Computed values

Calculations on a randomly mixed alloy of Gd1.833Y1.167GaO6 (space group No. 36) with r²SCAN yield a mean sizes of spin moments in atomic spheres (Gd) of 6.84 μB.
With HSE06, we obtain for monoclinic SnHPO3 (space group No. 9) a theoretical layer band gap of 5.17 eV.
With r²SCAN+rVV10 with HSE06 band edges, we obtain for Sb on S's site in SbPS4 (space group P-1) (site 2i at 0.2 0.87 0.75) a transition level above valence band (+1/0) of 1.13 eV, a transition level below conduction band (+1/0) of 1.62 eV, a transition level above valence band (0/-1) of 1.26 eV and a transition level below conduction band (0/-1) of 1.49 eV.
Calculations on Al on Zn's site next to In on Zn's site in wurtzite ZnO (space group P63mc) with PBE0 yield a binding energy (positive if they attract) (Al_Zn(+1) + In_Zn(+1) → Al_Zn–In_Zn(+2)) of -0.48 eV.
Calculations on the (100) facet of tetragonal Hf3Ni4Sb4 (space group No. 121) (top layer 2 Ni, then Hf3Sb4) with r²SCAN yield a work function of 3.85 eV.
With HSE06, we obtain for a Ce_Mg center in pyrope (Mg3Al2Si3O12) a transition level above valence band (+2/+1) of 2.57 eV, a transition level below conduction band (+2/+1) of 4.49 eV, a transition level above valence band (+1/-1) of 6.47 eV and a transition level below conduction band (+1/-1) of 0.59 eV.
With r²SCAN with HSE06 band edges, we obtain for a Li_Zn center in tetragonal CdZn4O5 (space group No. 119) (Wyck. 4e, frac. coords [0, 0, 0.2]) (remark: further charges may be stable) a transition level above valence band (0/-1) of 0.33 eV and a transition level below conduction band (0/-1) of 1.56 eV.
With r²SCAN, we obtain for a single antimony impurity atom in orthorhombic CaPdIn (space group No. 62) (remark: it replaces In) a heat of solution at saturation of 0.48 eV and a change of volume of 0.3 Å³ per solute atom.
With HSE06, we obtain for the (Sc_Mg–Sc_Mg) defect complex in rock salt MgO a binding energy (positive if they attract) (Fermi level at the valence band's top) of -0.49 eV, a binding energy (positive if they attract) (Fermi level at mid-gap) of -0.49 eV, a binding energy (positive if they attract) (Fermi level at the conduction band's bottom) of 0.87 eV and a binding energy (positive if they attract) (between neutral defects) of 0.87 eV.
With HSE06, we obtain for the (100) surface of Ca4Mn2O7 (space group Cmce) (ending in 2 O over 2 Ca, from the bulk band edges) an ionization energy of 4.07 eV.
Calculations on the (210) facet of tetragonal La5Ir4Sn10 (space group No. 127) (top layer IrSn (out of LaIr2Sn2), then La (out of LaSn) and LaSn2) with r²SCAN yield a work function of 3.59 eV.
With HSE06, we obtain for a Se_i center in NaCl-type CaSe a transition level above valence band (+1/0) of 0.26 eV and a transition level below conduction band (+1/0) of 2.70 eV.
Calculations on the (001) surface of Na4Fe2O5 (space group P21/c) (ending in 2 Na over 2 O, from the bulk band edges) with r²SCAN+U yield an electron affinity of 1.21 eV.
Calculations on the (100) facet of cubic perovskite BaVO3 (top layer half a layer of VO2, then BaO) with r²SCAN yield a surface energy of 1.16 J/m2.
With r²SCAN with HSE06 band edges, we obtain for a H_i center in triclinic LiGeSe2 (space group No. 2) (remark: further charges may be stable) a transition level above valence band (+1/-1) of 1.48 eV and a transition level below conduction band (+1/-1) of 0.59 eV.
Calculations on Ru on Si's site in zinc-blende GeSi (space group F-43m) (in the growth that favours it most) with r²SCAN with HSE06 band edges (remark: further charges may be stable) yield a formation energy with Fermi level at valence band top (charge 0) of 2.97 eV, a formation energy with Fermi level at valence band top (charge -1) of 3.93 eV and a formation energy with Fermi level at valence band top (charge -2) of 5.30 eV.
With r²SCAN+rVV10, we obtain for the (-111) facet of triclinic C2H12F6N2O6P2U2 (space group No. 2) (top layer H, then HF, from the bulk band edges) an ionization energy of 4.78 eV.
Calculations on the (01-1) facet of triclinic Ba3SrMo4O16 (space group No. 1) (top layer BaSr, then 2 O, from the bulk band edges) with r²SCAN yield an electron affinity of 1.74 eV.
With r²SCAN, we obtain for a randomly mixed alloy of Nb0.5Hf0.5B2 (space group No. 191) a volume of 9.5 Å³/atom.
With r²SCAN, we obtain for the (10-11) facet of hexagonal Ti2InN (space group No. 194) (top layer N, then In) a work function of 4.16 eV.
With r²SCAN+rVV10 with HSE06 band edges, we obtain for a V_Bi center in monoclinic YBiSe3 (space group No. 11) a transition level above valence band (+1/-1) of 0.65 eV, a transition level below conduction band (+1/-1) of 1.27 eV, a transition level above valence band (-1/-3) of 0.87 eV and a transition level below conduction band (-1/-3) of 1.05 eV.
With r²SCAN, we obtain for the (100) facet of tetragonal Ti2CoPd (space group No. 123) (top layer half a layer of Ti, then CoPd) a moment within spheres of topmost atoms (Co) of 0.42 μB.
With r²SCAN with HSE06 band edges, we obtain for a V_O center in tetragonal Ba3SiO5 (space group No. 140) (4c site (0, 0, 0), most favorable growth conditions for this defect) (remark: further charges may be stable) a formation energy with Fermi level at valence band top (charge +2) of -5.28 eV, a formation energy with Fermi level at valence band top (charge +1) of -2.77 eV and a formation energy with Fermi level at valence band top (charge 0) of 1.21 eV.
With r²SCAN with HSE06 band edges, we obtain for a Sc_Y center in cubic YSc3O6 (space group No. 206) (under the most favorable growth conditions for the defect) (remark: Its formation energy is below zero at every Fermi level, so either the crystal takes up this defect in bulk, or a competing phase that would limit it isn't listed) a formation energy with Fermi level in mid gap of -0.22 eV.